{"compound": "spinel Y2MgTe4", "method": "r2SCAN+rVV10", "hydrogenic donor binding energy [meV]": 30.3, "donor Bohr radius [Å]": 18.4, "static permittivity εs in the screened Coulomb potential of a point charge": 13.0}
{"compound": "perovskite SrGeO3", "method": "r²SCAN", "hydrogenic donor binding energy [meV]": 7.14, "donor Bohr radius [Å]": 49.8, "static permittivity εs in the screened Coulomb potential of a point charge": 20.4}
{"compound": "ScGaO3", "space_group": "R3c", "method": "r²SCAN", "hydrogenic donor binding energy [meV]": 31.59, "donor Bohr radius [Å]": 13.3, "static permittivity εs in the screened Coulomb potential of a point charge": 16.9}
{"compound": "Ga3SiCN3", "space_group": "Pm, #6", "method": "r²SCAN", "hydrogenic donor binding energy [meV]": 37.8, "donor Bohr radius [Å]": 18.9, "static permittivity εs in the screened Coulomb potential of a point charge": 10.1}
{"compound": "Hg3Cd4Se4S3", "space_group": "I-4m2, #119", "method": "r2SCAN+rVV10", "hydrogenic donor binding energy [meV]": 2.9, "donor Bohr radius [Å]": 161.0, "static permittivity εs in the screened Coulomb potential of a point charge": 15.7}
{"compound": "SrPbIn2Ge8N14", "space_group": "P3, #143", "method": "r²SCAN", "hydrogenic donor binding energy [meV]": 3.4, "donor Bohr radius [Å]": 57.3, "static permittivity εs in the screened Coulomb potential of a point charge": 37.7}
{"compound": "ZnO", "space_group": "Cmmm, #65", "method": "r²SCAN", "hydrogenic donor binding energy [meV]": 8.2, "donor Bohr radius [Å]": 43.6, "static permittivity εs in the screened Coulomb potential of a point charge": 20.7}
{"compound": "Tl4SrTeSe2", "space_group": "I4/mcm, #140", "method": "r2SCAN+rVV10", "hydrogenic donor binding energy [meV]": 1.6, "donor Bohr radius [Å]": 111.8, "static permittivity εs in the screened Coulomb potential of a point charge": 39.3}
{"compound": "Pb3SnO6", "space_group": "R3, #146", "method": "r²SCAN", "hydrogenic donor binding energy [meV]": 17.1, "donor Bohr radius [Å]": 9.0, "static permittivity εs in the screened Coulomb potential of a point charge": 45.4}
{"compound": "ZnInGaSnAs2P2", "space_group": "P-42_1m, #113", "method": "r2SCAN+rVV10", "hydrogenic donor binding energy [meV]": 4.7, "donor Bohr radius [Å]": 113.4, "static permittivity εs in the screened Coulomb potential of a point charge": 13.6}
{"compound": "Mg4Se3S", "space_group": "Pm-3m, #221", "method": "r²SCAN", "hydrogenic donor binding energy [meV]": 14.8, "donor Bohr radius [Å]": 25.4, "static permittivity εs in the screened Coulomb potential of a point charge": 19.0}
{"compound": "NiAs-type MgTe", "space_group": "P63/mmc", "method": "r2SCAN+rVV10", "hydrogenic donor binding energy [meV]": 15.0, "donor Bohr radius [Å]": 27.3, "static permittivity εs in the screened Coulomb potential of a point charge": 17.5}